1. gaseous Zr(NH2), name: amidozirconium: ωB97M-V//ωB97X-D3(BJ) (remark: not checked against measurements; a ground state's spin is unsure) vertical ionization potential 6.08 eV, adiabatic ionization energy 6.07 eV, AEA 0.43 eV
2. gas-phase reaction MoO(OH)4 → MoO(OH)3 + OH: a collision-limit estimate on CCSD(T)//PBE0-D3(BJ) (remark: not checked against measurements) upper bound on log10(k∞/s⁻¹) at 200 °C -14.2, upper bound on log10(k∞/s⁻¹) at 300 °C -8.5, upper bound on log10(k∞/s⁻¹) at 400 °C -4.5
3. the reaction Al(EtCp)Cl2* → AlCl2* + (EtCp)* on Al/Ni-terminated NiAl(110): r2SCAN+rVV10//rev-vdW-DF2 (remark: this method puts whole depositions too far uphill) reaction energy with each species adsorbed separately -0.18 eV
4. interstitial H in amorphous In-Zn-O with an In/Zn atomic ratio of 1/1: HISS (remark: a learned potential made the glass; not checked against measurements; in r2SCAN it would probably ionise first at some sites; a larger cell would probably lower r2SCAN's barrier at some sites) site-to-site variation (standard deviation) of the lowest single-step migration energy, H moving among metals at charge -1 0.46 eV
5. reaction 2 Ni(CH2CHCH2)2(g) + 4 SiHCl3(g) → Ni2Si(s) + 3 SiCl4(g) + 4 CH3CHCH2(g): ωB97M(2) with measured sublimation enthalpies and rev-vdW-DF2's formation energy of the solid (remark: the same calculation in ωB97M-V missed its lab check) ΔH_298K for the reaction -2.67 eV
6. Cu3 cluster on Al(111), lowest form found, unreacted with the surface: RPBE (remark: the same calculation in r2SCAN+rVV10 missed its lab check) island binding energy per atom with respect to well-separated adatoms (> 0 if bound) 0.29 eV, dissociation energy for loss of one atom as an isolated adatom 0.55 eV, energy per atom relative to the bulk metal 0.30 eV, Eb = (E_slab + n E_atom − E_cluster/slab)/n 2.74 eV
7. H₂O₂* dissociation to 2 OH* on Mo(110): harmonic transition-state theory on optB88-vdW//rev-vdW-DF2 (remark: the same calculation in rev-vdW-DF2 missed its lab check on barriers; no saddle, as the path falls straight to the products; a reactant or product has no intact minimum) log10 of the reverse rate constant in s⁻¹ at 300 °C, per site at unit coverages -24.0
8. amorphous SiO₂ with 4.1 OH/nm², reaction O-[C3H9Si]* + MoCp2H2 → O-MoH(C5H5)2* + [C3H9Si]H (MoCp2H2 = bis(cyclopentadienyl)dihydridomolybdenum) at a full inhibitor layer of (dimethylamino)trimethylsilane (bound by SiMe3(NMe2) + H* → SiC3H9* + C2H7N; 2.8 per nm²), 1.45 nm² cell: r2SCAN+rVV10 (remark: a spectator ligand has slipped on or left its metal; one patch of a glass that a learned potential made; the slab has a lower form) q_Bader of the reacting O atom at the transition state -1.58 e, q_Bader of the reacting Si atom at the transition state 2.93 e, q_Bader of the reacting Mo atom at the transition state 1.52 e, q_Bader of the reacting H atom at the transition state -0.58 e
9. gaseous SiH3(NH2), name: aminosilane: ωB97M-V//ωB97X-D3(BJ) N 2p character of the orbital vacated on vertical ionization 76 %, H 1s character of the orbital vacated on vertical ionization 20 %, r.m.s. radius of the orbital that loses an electron on vertical ionisation 1.5 Å
10. the reaction MoO(OH)Br2* → MoO2Br2* + H* on Si-terminated Mo3Si(110): harmonic transition-state theory on r2SCAN+rVV10//rev-vdW-DF2 (remark: the same calculation in rev-vdW-DF2 missed its lab check on barriers) log10 of the forward rate constant in s⁻¹ at 200 °C 1.2, log10 of the forward rate constant in s⁻¹ at 300 °C 3.3, log10 of the forward rate constant in s⁻¹ at 400 °C 4.8, log10 of the reverse rate constant in s⁻¹ at 300 °C, per site at unit coverages 2.6
11. ZrSiO4 [I41/amd], vacancy of Si, charge -3, spin 1/2, about Cs symmetry, nucleus: Zr with 8 O at 2.06 to 2.27 Å, 2.06 Å from the atom with the most spin: r2SCAN on HSE06 geometries (remark: this charge is never the stable one) net spin within the atom's Voronoi cell -0.007 electrons
12. rearranged form of bare β-Si3N4(0001), after replacing 2 N by 3 O at 4.0 places per nm², 1.50 nm² cell: HSE06//r2SCAN+rVV10 (remark: a rebuilt layer, which a real surface needn't reach) vacuum level shift relative to the unmodified surface, referenced to the electrostatic potential deep in the slab 0.35 eV
13. hcp Ru(0001) / 11 atomic planes of Ta-terminated WC-type TaN(0001) / hcp Ru(0001) junction, listed from the bottom up, matched at 16:13:16 surface cells, strained by up to 1.4%, each crystal's close-packed rows turned from the last one's by 14° then 14°: DFT (r2SCAN) (remark: an idealized interface) interlayer distance from the TaN to the overlying Ru 2.30 Å, shortest N-Ru distance across the top TaN/Ru interface 3.76 Å, shortest Ta-Ru distance across the top TaN/Ru interface 2.50 Å
14. dissociative electron capture by gaseous SbOF to give SbO⁻ and atomic fluorine: B2GP-PLYP-D3(BJ)//ωB97X-D3(BJ) (remark: not checked against measurements) thermodynamic threshold energy at 0 K 3.20 eV
15. gas-phase reaction AuCl(SMe2) → AuCl + Me2S: a collision-limit estimate on PBE0-D3(BJ) (remark: not checked against measurements) upper bound on log10(k∞/s⁻¹) at 200 °C -6.2, upper bound on log10(k∞/s⁻¹) at 300 °C -2.1, upper bound on log10(k∞/s⁻¹) at 400 °C 0.8
16. unsupported 6-cation-layer (001) slab cleaved from ferroelectric o-ZrO₂ (Pca21), polar axis c, at +3% biaxial strain, with 1 × (OH⁻ added on the positive face and H⁺ added on the negative face) per 28 Å² cell: r2SCAN on r2SCAN+rVV10 geometries (remark: not checked against measurements; includes the effect of the field from its faces' net charge) excess energy per surface area (mean of both faces, relative to the equally strained crystal and free H2O at 0 K) 1.203 J/m², energy relative to the bulk monoclinic (P21/c) phase without strain and free H2O at 0 K 467.1 meV per cation